First-principles data

Ni5Al3 (Cmmm, orthorhombic), V_NiV_Al, a < b setting; RPBE (remark: the same calculation in r2SCAN missed its lab check on diffusion in compounds; a lower path may exist); a-axis diffusion barrier 1.31 eV; sum of defect formation energy and migration barrier along a, stoichiometric crystal at 300 °C 3.58 eV; a-direction migration barrier E_m (reference: lowest metastable intermediate on the path) 1.20 eV; b-axis migration barrier 1.16 eV; total diffusion barrier along the b axis including defect formation, at stoichiometry and 300 °C 3.43 eV; b-direction migration barrier E_m (reference: lowest metastable intermediate on the path) 1.05 eV
face-centered cubic silver, diffusion of the Ru(Ag)-V(Ag) complex, path: the lowest for long-range travel; GGA-PBEsol; diffusion barrier 1.45 eV